Li$_{2}$PtH$_{4}$ in No. 139
functional: r2SCAN
mean Bader charge on lithium atoms: 0.90 e
mean Bader charge on platinum atoms: -0.40 e
mean Bader charge on hydrogen atoms: -0.35 e

ScHfW$_{4}$ in No. 216
functional: r2SCAN
mean Bader charge on scandium atoms: 1.58 e
mean Bader charge on hafnium atoms: 1.46 e
mean Bader charge on tungsten atoms: -0.76 e

NaCa$_{2}$Cl$_{5}$ in No. 63
functional: r2SCAN+rVV10
mean Bader charge on sodium atoms: 0.89 e
mean Bader charge on calcium atoms: 1.60 e
mean Bader charge on chlorine atoms: -0.82 e

Ti$_{3}$Cu$_{4}$Sn$_{4}$ in No. 71
functional: r2SCAN
mean Bader charge on titanium atoms: 1.24 e
mean Bader charge on copper atoms: -0.34 e
mean Bader charge on tin atoms: -0.59 e

Rb$_{2}$KNpSe$_{4}$ in No. 10
functional: r2SCAN+rVV10
mean Bader charge on rubidium atoms: 0.79 e
mean Bader charge on potassium atoms: 0.78 e
mean Bader charge on neptunium atoms: 1.90 e
mean Bader charge on selenium atoms: -1.07 e

La$_{3}$Ni$_{2}$Sn$_{4}$ in No. 12
functional: r2SCAN
mean Bader charge on lanthanum atoms: 1.51 e
mean Bader charge on nickel atoms: -0.70 e
mean Bader charge on tin atoms: -0.78 e

PtCu$_{2}$AuZn$_{4}$ in No. 25
functional: r2SCAN
mean Bader charge on platinum atoms: -1.04 e
mean Bader charge on copper atoms: 0.10 e
mean Bader charge on gold atoms: -0.84 e
mean Bader charge on zinc atoms: 0.42 e

MnPt$_{4}$Cu in No. 11
functional: r2SCAN
mean Bader charge on manganese atoms: 1.07 e
mean Bader charge on platinum atoms: -0.35 e
mean Bader charge on copper atoms: 0.34 e

BaGa4Se7 in Pmn21
functional: r2SCAN+rVV10
mean Bader charge on barium atoms: 1.55 e
mean Bader charge on gallium atoms: 1.07 e
mean Bader charge on selenium atoms: -0.83 e

Cs$_{2}$SnNb$_{6}$Cl$_{18}$ in No. 148
functional: r2SCAN+rVV10
mean Bader charge on cesium atoms: 0.88 e
mean Bader charge on tin atoms: 1.39 e
mean Bader charge on niobium atoms: 1.39 e
mean Bader charge on chlorine atoms: -0.64 e

ScTiTaO6 in P42nm
functional: r2SCAN
mean Bader charge on scandium atoms: 2.14 e
mean Bader charge on titanium atoms: 2.39 e
mean Bader charge on tantalum atoms: 3.05 e
mean Bader charge on oxygen atoms: -1.26 e

C$_{12}$H$_{30}$IKN$_{6}$O$_{6}$ in No. 148
functional: r2SCAN+rVV10
mean Bader charge on potassium atoms: 0.89 e
mean Bader charge on carbon atoms: 0.45 e
mean Bader charge on oxygen atoms: -1.22 e
mean Bader charge on nitrogen atoms: -1.12 e
mean Bader charge on hydrogen atoms: 0.28 e
mean Bader charge on iodine atoms: -0.74 e

Ca$_{2}$Pt$_{4}$Al$_{3}$Si in No. 115
functional: r2SCAN
mean Bader charge on calcium atoms: 1.44 e
mean Bader charge on platinum atoms: -2.32 e
mean Bader charge on aluminum atoms: 1.91 e
mean Bader charge on silicon atoms: 0.66 e

NaTlCa$_{2}$I$_{6}$ in No. 146
functional: r2SCAN+rVV10
mean Bader charge on sodium atoms: 0.87 e
mean Bader charge on thallium atoms: 0.60 e
mean Bader charge on calcium atoms: 1.53 e
mean Bader charge on iodine atoms: -0.76 e

TaPd$_{2}$Au in No. 47
functional: r2SCAN
mean Bader charge on tantalum atoms: 1.35 e
mean Bader charge on palladium atoms: -0.46 e
mean Bader charge on gold atoms: -0.43 e

YNi$_{3}$AuB in No. 191
functional: r2SCAN
mean Bader charge on yttrium atoms: 1.76 e
mean Bader charge on nickel atoms: -0.20 e
mean Bader charge on gold atoms: -0.83 e
mean Bader charge on boron atoms: -0.32 e